Simulation summary

Calculations on InAlPSb (space group Pmm2, #25) with DFT-PBE (remark: without LO-TO splitting) yield a highest optical phonon frequency at Γ of 350 cm-1.
Calculations on LuYAl2O6 (space group Fm-3m, #225) with rSCAN yield a mh* (harmonic average over directions) of 0.750 m₀.
Calculations on Mo4S3Te5 (space group Cm) (-2.4% uniaxial strain along [010]) with r2SCAN+rVV10 yield a mh* (harmonic average over directions) of 1.442 m₀, an energy relative to the unstrained structure of 6.337 meV per atom and a uniaxial stress (+ tensile, − compressive) of -3.830 GPa.
With DFT-HSE06, we obtain for YSc2In3N6 (space group P3m1, #156) a theoretical direct band gap of 2.624 eV.
With SCAN, we obtain for IrAu (space group Pm-3m, #221) a cell volume per atom of 15 Å³/atom.
With MACE-MPA-0 (machine-learned potential), we obtain for RbLiNb2S6 (space group R32, #155) a softest optical mode frequency at q = 0 (negative if unstable) of -142.9 cm-1.
With PBE+U, we obtain for Ba3Eu3C2Bi2 (space group P63/mmc) an a of 7.640 Å and a length of lattice vector c of 12.85 Å.
With SevenNet-l3i5 (machine-learned potential), we obtain for Ba2ZrTiO6 (space group P4/mmm, #123) (+1.6% uniaxial deformation along [110]) an energy relative to the unstrained structure of 2.592 meV per atom and a uniaxial stress (+ tensile, − compressive) of 3.616 GPa.
With PET-OMAD-S (machine-learned potential), we obtain for NbMoN2 (space group P6_3/mmc, #194) (remark: without LO-TO splitting) a highest optical phonon frequency at Γ of 580 cm-1.
With AM05, we obtain for LaScSi2O7 (space group C2, #5) (remark: doubtful: it includes the strain energy of another functional's geometry) a ΔEf of -3.1 eV per atom.
With PET-OMAD-S+D3(BJ) (machine-learned potential), we obtain for Ga2SeS (space group P3m1, #156) (P3m1-type order, 0% pairs of dissimilar atoms) a relative energy vs. the P-6m2 ordering with 33% heteroatomic pairs of 0.778 meV per atom.
With DFT-PBEsol, we obtain for RbLiTa2O6 (space group R32, #155) (under an applied pressure of 20 GPa) a mh* (harmonic average over directions) of 1.431 m₀.
Calculations on Sr2HfRuO6 (space group P4/mmm, #123) with DFT-r2SCAN yield a density of electronic states g(E) within roughly 0.2 eV on either side of the Fermi level of 0.454 states/eV per atom.
Calculations on Si3Sn (space group Fm-3m, #225) with DFT-PBEsol yield a ΔEf of 0.5 eV per atom.
With DFT-PBEsol, we obtain for WPt6Al6 (space group Cm) (-2% biaxial strain in the (001) plane) a density of electronic states g(E) within roughly 0.4 eV on either side of the Fermi level of 0.421 states/eV per atom, an energy relative to the unstrained structure of 8.756 meV per atom and a half-trace of the in-plane stress tensor (compression negative) of -2.999 GPa.
With Stillinger-Weber (force field), we obtain for HgZnSe2 (space group P3m1, #156) a bulk modulus of 59 GPa.
Calculations on Sc2TaNbO8 (space group P2, #3) (+1.2% uniaxial deformation along [100]) with DFT-PBEsol (remark: doubtful) yield a mh* (harmonic average over directions) of 2.748 m₀.
With DFT-PBE, we obtain for a sheet of MgCl2 a theoretical Eg of 6.1 eV.
With PET-MAD-S 1.6 (machine-learned potential), we obtain for Ag4CuAl5 (space group P-6m2, #187) (-2.25% uniaxial deformation along [0001]) a cell volume per atom of 16 Å³/atom.
With DFT-PBE, we obtain for Ni4SiGe3 (space group Pm) a cell volume per atom of 13 Å³/atom.
Calculations on BaTiO2S (space group P4/mmm, #123) with PBE+U (remark: without LO-TO splitting) yield a highest optical phonon frequency at Γ of 361 cm-1.
Calculations on Co6PbSb (space group P4/mmm, #123) with DFT-PBE yield a cell volume per atom of 13 Å³/atom.
Calculations on SrGeO3 (space group R32, #155) (under an applied pressure of 15 GPa) with DFT-PBE yield an electron band mass of 0.38 m₀.
Calculations on InGa3Al2N6 (space group P-4m2) (+1.5% biaxial strain in the (001) plane) with HSE06@PBE yield a theoretical direct band gap of 2.462 eV.